compound	space group	system	theory	remark	result
a-Ga-Zn-O (cation ratio Ga:Zn = 5:1)	-	O atom (bonded to 3 Ga; 2.78 Å from the defect) at an O vacancy (charge 0; the missing O was bonded to 3 Ga; nearest metals Ga at 1.5 Å, Ga at 1.8 Å, Ga at 2.4 Å, Zn at 3.2 Å and Ga at 3.5 Å)	LAK on r2SCAN geometries	such values missed their lab check; a learned potential made the glass	oxygen-17 quadrupolar coupling C_Q 5.59 MHz
RuSi	Pm-3m	Ti migration by the vacancy mechanism, on Ru's site, paired with a vacancy of Ru	r²SCAN	this method missed its lab check; an upper bound; sensitive to the numerical settings	extrinsic diffusion activation energy (fixed vacancy concentration) 3.64 eV